Calculations on TeSeO (space group P21/m) with r2SCAN+rVV10 yield an occupation n_2p per O atom of 4.9 and a DOS-weighted average of E − E_VBM over occupied O 2p states of -3.89 eV.
With r2SCAN+U+rVV10, we obtain for C2H18MnN2O12S2 (space group No. 2) a mean Mn spin magnetic moment including the spin polarization it induces of 5 μB.